Calculated properties

ScPS₄ (scandium thiophosphate), neutral sulfur-site vacancy (V_S) (site 2 of 4) in a sheet, 36-atom cell, μi = μi(pure element) by BEEF-vdW (remark: doubtful: it includes the strain energy of another functional's geometry) -> defect formation energy 1.1 eV
β1-Cu3Al in Fm-3m, Au substituting for Cu (next to 8 Cu), 1 in 24 by BEEF-vdW -> DOS within ~0.4 eV of EF 0.270 states/eV per atom
K2NiO2 in I4/mmm by r²SCAN -> theoretical E_gap 1.6 eV
Sn₂InAu (11-20) surface in R3m, slab thickness = 4.3 Å by r²SCAN (remark: doubtful) -> DOS within ~0.2 eV of EF 0.474 states/eV per atom
In3PSb2 in P-3m1, Ge substituting for P, 1 in 4 by WC -> DOS within ~0.4 eV of EF 0.526 states/eV per atom
AlTi₂LaO₆ in Pmc2₁, neutral aluminum-site vacancy (V_Al), 40-atom supercell by LDA -> DOS within ~0.4 eV of EF 0.423 states/eV per atom
InTa₃, (110)-cut slab, approximately 7 Å thick by HSE06 -> theoretical E_gap 0.0 eV
BiRuPb₂O₆, (001)-cut slab, approximately 8 Å thick, indexed in the unit cell of the ordered structure by PBEsol (remark: not the ground state) -> unit-cell edge length a 5.659 angstrom, b 6.066 angstrom, average nearest-neighbor distance 2.041 angstrom, thickness between the outermost atoms 7.509 angstrom
Cu₆NiRh in P4/mmm, neutral copper-site vacancy (V_Cu) (next to 8 Cu and 4 Ni), 32-atom supercell by r2SCAN+SOC -> DOS within ~0.4 eV of EF 0.800 states/eV per atom
InAg₂Mg₂ (100) surface in P4/mbm, slab thickness = 11.3 Å by r2SCAN+SOC -> vacuum work function 3.7 eV
Ba3CuIn in C2/m by PET-OMAD-S (machine-learned potential) -> lowest Γ-point phonon frequency excluding acoustic modes (imaginary reported as negative) 27.91 cm⁻¹
Al₃MnY₃Si₂ in P-62m by PBEsol (remark: not the ground state) -> C44 101.2 GPa, Poisson's ratio (Hill) 0.197, longitudinal sound velocity vl (polycrystalline) 6.596 km s⁻¹, S-wave velocity of the polycrystalline material 4.053 km s⁻¹, Debye temperature (elastic) 501.8 K
TiHfFeLiO₆ in R3 by r²SCAN -> theoretical E_gap 2.0 eV
Ir₃Mg₂Sb (10-10) surface in P-3m1, slab thickness = 3.8 Å by rev-vdW-DF2 (remark: doubtful: it includes the strain energy of another functional's geometry) -> γ_surf 1.7 J m-2
MgPtCuIn in F-43m, Ni substituting for Cu, 1 in 8 by r²SCAN -> DOS within ~0.4 eV of EF 0.309 states/eV per atom
ZrTi2Nb6 in C2/m by PBEsol -> DOS within ~0.2 eV of EF 1.634 states/eV per atom
NiPtCoSi₃ in R3m by r²SCAN -> DOS within ~0.2 eV of EF 0.480 states/eV per atom
Mg2FeCu7In2 in P21, middle pair by r2SCAN+rVV10 -> DOS within ~0.4 eV of EF 0.418 states/eV per atom, near-EF spin polarization -8.68 %, total magnetic moment per cell 5.92 μB, max. atomic spin moment ms 3.027 μB
TaNi3, (0001) film, about 13 Å thick, with Fe for the outermost Ni by r²SCAN -> vacuum work function 5.4 eV
BiSr₂SbO₆ in R3 by r²SCAN -> bulk modulus K 105 GPa
Al₆GaInRh₈ in I4/mmm by PBEsol -> V/N 14 Å^3/atom
ZrHf₂S₅Te in P1 by r2SCAN+rVV10 (remark: doubtful: it includes the strain energy of another functional's geometry) -> energy relative to the composition-weighted average of Hf₃S₅Te and Zr₃S₅Te in their R3 forms 0.369 meV per atom
CoIrSb2P2 in Pc by HSE06 -> formation energy -0.5 eV per atom
Y₄LaSe₅ (11-20) surface in R-3m, slab thickness = 6.1 Å by r²SCAN -> γ_surf 0.9 J m-2
LiS (dilithium disulfide) in Fmmm by HSE06 -> electron effective mass 0.54 m₀
Hf2Nb2CN2 in Imm2 by PET-MAD-S 1.6 (machine-learned potential) -> formation energy -1.2 eV per atom
Tl2MnSnTe4 in I-42m, (100) surface, 4.2 Å film by HISS (remark: not the ground state) -> valence band maximum below the vacuum level 5.7 eV
PtK₂ in Fm-3m by vdW-DF3-opt1 -> theoretical E_gap 1.3 eV
V₄C₂PS (11-20) surface in P-6m2, slab thickness = 7.6 Å by rMS-RPBEl (remark: doubtful: it includes the strain energy of another functional's geometry) -> γ_surf 2.0 J m-2
LiBaOH in P4/nmm, Zn substituting for Li, 1 in 8 by r²SCAN (remark: doubtful: the moment doesn't fit the electron count, so bands are partly filled on this k-mesh) -> theoretical largest eigenvalue gap in the neighborhood of the Fermi level 2.470 eV, theoretical occupied-unoccupied gap 0.000 eV
InCo₂Ta in Fm-3m by LAK (remark: doubtful: it includes the strain energy of another functional's geometry) -> formation energy 0.0 eV per atom
VInCd₂As₄ in I-4, molybdenum substituting for vanadium (Mo_V), 1 in every 4 substituted by r²SCAN (remark: doubtful: it includes the strain energy of another functional's geometry) -> substitution energy 0.8 eV